{"formula": "urea phase IV (CH4N2O)", "case": "at 2 GPa", "xc": "TASK", "remark": "doubtful", "electron effective mass m* [m₀]": 2.31}
{"formula": "Mg2SnSiAs4", "sg": "I-4", "case": "+2% biaxial strain in the (100) plane", "xc": "BLYP+D3(BJ)", "electron effective mass m* [m₀]": 0.09}
{"formula": "C2HgN2", "sg": "I-42d", "case": "+1.5% shear strain between [110] and [001]", "xc": "HSE06+D3", "electron effective mass m* [m₀]": 1.35}
{"formula": "MgCdS2", "sg": "P3m1", "case": "+1% biaxial strain in the (10-10) plane", "xc": "GLLB-SC", "electron effective mass m* [m₀]": 0.24}
{"formula": "BaScSnF", "sg": "P4/nmm", "xc": "vdW-DF3-opt2", "remark": "doubtful", "electron effective mass m* [m₀]": 2.50}
{"formula": "Ga2SnGeO7", "sg": "Cm", "case": "on the lattice of In2SnGeO7", "xc": "SG4", "electron effective mass m* [m₀]": 0.18}
{"formula": "trigonal Se", "sg": "P3121", "case": "+3% shear strain between [11-20] and [0001]", "xc": "HSE06+D3", "electron effective mass m* [m₀]": 0.35}
{"formula": "C2H8ClN5O", "sg": "P-1", "case": "-3% uniaxial strain along [001]", "xc": "HSE06+D3(BJ)", "remark": "doubtful", "electron effective mass m* [m₀]": 4.47}
{"formula": "fcc argon", "sg": "Fm-3m", "xc": "SCAN", "electron effective mass m* [m₀]": 0.60, "observed": "electron mass = 0.5 m_e (solid, from Wannier series of Xe impurity, impurity exciton spectra)"}
{"formula": "SnS2 (stannic sulfide)", "sg": "Fd-3m", "xc": "PBEsol", "electron effective mass m* [m₀]": 0.40}
{"formula": "C10ZnMn2O10", "sg": "P-1", "xc": "r²SCAN+rVV10", "remark": "doubtful: two programs disagree under rVV10", "electron effective mass m* [m₀]": 3.51}
{"formula": "InSbF6", "sg": "R-3", "case": "on the lattice of InAsF6", "xc": "r²SCAN", "remark": "doubtful: two programs disagree under PBEsol", "electron effective mass m* [m₀]": 0.87}
{"formula": "CsRbH2", "sg": "P4/mmm", "xc": "r²SCAN", "electron effective mass m* [m₀]": 0.41}
{"formula": "NbVO5", "sg": "P4/nmm", "xc": "TPSS", "remark": "doubtful", "electron effective mass m* [m₀]": 0.95}
{"formula": "Ca5P8", "sg": "C2/m", "case": "+2% biaxial strain in the (001) plane", "xc": "MVS", "electron effective mass m* [m₀]": 0.51}
{"formula": "scheelite-type barium molybdate(VI)", "case": "-3% uniaxial strain along [100]", "xc": "HSE06", "remark": "doubtful", "electron effective mass m* [m₀]": 2.19}
{"formula": "Cs2Hg2Br2I3Cl", "sg": "Pm", "case": "-1.6% uniaxial strain along [001]", "xc": "r²SCAN", "electron effective mass m* [m₀]": 0.61}
{"formula": "ilmenite-type magnesium metagermanate", "case": "+1% uniaxial strain along [0001]", "xc": "PBEsol", "electron effective mass m* [m₀]": 0.33}
{"formula": "Hf3ZrS8", "sg": "R-3m", "case": "+3.6% uniaxial strain along [1-100], other dimensions held", "xc": "GLLB-SC", "electron effective mass m* [m₀]": 0.57}
{"formula": "C10H8N2S2", "sg": "P2_1/c", "case": "at 4.5 GPa", "xc": "r²SCAN+D3(BJ)", "remark": "doubtful", "electron effective mass m* [m₀]": 1.02}
{"formula": "Rb4NaLiB2P4", "sg": "Cm", "xc": "PBEsol", "electron effective mass m* [m₀]": 0.62}
{"formula": "Na4CuCl5", "sg": "R3m", "xc": "r²SCAN", "electron effective mass m* [m₀]": 0.51}
{"formula": "CaWSe4", "sg": "I4_1/a", "xc": "mBJ", "electron effective mass m* [m₀]": 0.91}
{"formula": "CH7N7O4", "sg": "Pc", "xc": "rVV10", "remark": "doubtful", "electron effective mass m* [m₀]": 5.91}